Computed values

## 2H-WS2 (P63/mmc), Zr on W's site
r2SCAN+rVV10 results
Bader charge of the Zr atom (defect charge 0): 1.87 e
Bader charge of the Zr atom (defect charge -1): 1.85 e
Bader charge of the Zr atom (defect charge -2): 1.82 e

## β-ZrF4(-111), top Zr atom (originally bonded to 6 F) carrying 1 C2H5 (the surface has 1 F fewer), 1.80 nm² cell
r2SCAN+rVV10 results
Bader charge of the Zr atom: 2.65 e
total Bader charge of the ligands: -0.33 e
outward displacement of the Zr atom: -0.01 Å
length of the Zr atom's shortest bond to the surface: 2.00 Å
number of the Zr atom's remaining bonds to the surface: 5

## fluorinated (1̄11) facet of m-ZrO₂ carrying 18.0 F per square nanometre, top Zr atom (originally bonded to already come out onto the surface, 6.4 Å from its site, and has 6 F) carrying 1 I (the surface has 1 F fewer), in a rebuilt form of the surface, 1.33 nm² cell
r2SCAN+rVV10 results
remark: the surface has many rebuilt forms, and lower ones may exist; the surface is metastable, as it has a lower form
Bader charge of the Zr atom: 2.67 e
outward displacement of the Zr atom: 0.00 Å
length of the Zr atom's shortest bond to the surface: 2.20 Å
number of the Zr atom's remaining bonds to the surface: 3

## β-ZrF4(100) with one added ZrF4 unit, added Zr atom (originally bonded to 6 F) carrying 1 CH3 (the surface has 1 F fewer), 1.54 nm² cell
r2SCAN+rVV10 results
Bader charge of the Zr atom: 2.68 e
total Bader charge of the ligands: -0.43 e
outward displacement of the Zr atom: -0.01 Å
length of the Zr atom's shortest bond to the surface: 2.06 Å
number of the Zr atom's remaining bonds to the surface: 4